Simulation summary

With r2SCAN+rVV10 on rev-vdW-DF2 geometries, we obtain for an ordered monolayer of the alcohol C12H26O (R-OH → RO* + H*, R = dodecyl, H* on a surface anion) on bare (100) surface of MgO (2-molecule cell, 4.55 molecules/nm²) (remark: this kind of calculation missed its lab check; such changes were mostly too negative; protons moved, so the layer isn't quite the equation's product) a work function shift ΔΦ on coating (vacuum-level step, excluding band bending) of 0.10 eV.
With r2SCAN on PBEsol geometries, we obtain for O atoms randomly occupying interstitial sites in AlCo (Pm3̄m, No. 221) (defect-to-lattice-site ratio 2.8:100, initial spin moments aligned parallel) (remark: the interstitials may not be on their most stable site; this functional tends to overestimate metals' moments) an electronic density of states at the Fermi energy, N(EF) of 0.27 states/(eV atom).